With r2SCAN, we obtain for a dilute In solute in B2 RhAl (remark: it replaces Al; with a chemical potential of -2.33 eV for the replaced atom) an enthalpy of dissolution of the solute from its elemental form of -0.41 eV.
With HSE06, we obtain for the As_Se defect in orthorhombic SiSe2 a trap level Et − Ev (+1/0) of 0.54 eV, a trap depth Ec − Et (+1/0) of 2.16 eV, a trap level Et − Ev (0/-1) of 1.61 eV and a trap depth Ec − Et (0/-1) of 1.09 eV.
With HSE06, we obtain for the Sr_Hf–La_Hf complex in ordered Hf0.5Zr0.5O2 (Pc, no. 7) (atomically ordered alloy) (remark: the host may rearrange around La_Hf–Sr_Hf(+1)) a trap level Et − Ev (+1/0) of 0.66 eV and a trap depth Ec − Et (+1/0) of 4.92 eV.
Calculations on the (010) surface of orpiment (As2S3) (P21/c) (ending in S over S and As) with r2SCAN+rVV10 yield a shift of the outer S atoms toward the vacuum, relative to the slab midplane of -0.02 Å.
Calculations on the (102) face of intermetallic Sc2PtCuGa4 (Amm2, no. 38) (terminated by Sc over 2 Ga and, on the other side, terminated by Sc over Ga) with r2SCAN yield a surface energy γ̄ (mean of top and bottom surfaces) of 1.44 J m⁻² and a mean direction-averaged surface stress (tensile positive) of 1.9 N/m.
Calculations on the (100) face of ordered Hf0.25Zr0.75C (Pm-3m, no. 221) (terminated by Zr2C2 over HfZrC2 and, on the other side, terminated by HfZrC2 over Zr2C2) with r2SCAN yield a surface energy γ̄ (mean of top and bottom surfaces) of 1.75 J m⁻² and a mean direction-averaged surface stress (tensile positive) of 2.9 N/m.
With r2SCAN, we obtain for the (011) face of BaMn3(PO4)3 (Imma, no. 74) (terminated by a half layer of MnO4 over 2 Mn) a tensile surface stress τ averaged over in-plane directions of -0.5 N/m.
Calculations on the V_Ge defect in BaGe4O9 (P321, no. 150) (6g position, fractional coordinates 0.15, 0.66, 0.59, growth environment where the defect forms most readily) with r2SCAN with HSE06 band edges yield a formation energy with the Fermi level at midgap of 5.43 eV.